clean rutile SnO2(110) slab, ordered monolayer of the phosphonic acid C6H7O3P (R-PO(OH)2 → RPO3H* + H*, R = phenyl, H* on a surface anion), 3.11 molecules per nm², 2 per cell by rev-vdW-DF2 (remark: this kind of calculation missed its lab check; sensitive to the slab's thickness; such tilts were far too large; a proton has passed between the heads, so the equation gives their average form) => average inclination of the tails to the substrate normal 37.5 °
clean Pt(111) single-crystal surface, ordered monolayer of the carboxylic acid C7HF5O2 (R-COOH → RCOO* + ½ H2, R = pentafluorophenyl), 3.75 molecules per nm², 2 per cell by rev-vdW-DF2 (remark: this kind of calculation missed its lab check; such tilts were far too large) => average inclination of the tails to the substrate normal 5 °
wurtzite ZnO, clean (10-10) surface, ordered monolayer of the carboxylic acid C5H10O2 (R-COOH → RCOO* + H*, R = butyl, H* on a surface anion), 4.47 molecules per nm², 3 per cell by rev-vdW-DF2 (remark: this kind of calculation missed its lab check; such tilts were far too large) => average inclination of the tails to the substrate normal 43 °
bare (010) facet of the β polymorph of Ga2O3, ordered monolayer of the carboxylic acid C13H26O2 (R-COOH → RCOO* + H*, R = dodecyl, H* on a surface anion), 4.37 molecules per nm², 3 per cell by rev-vdW-DF2 (remark: this kind of calculation missed its lab check; such tilts were far too large) => average inclination of the tails to the substrate normal 38.7 °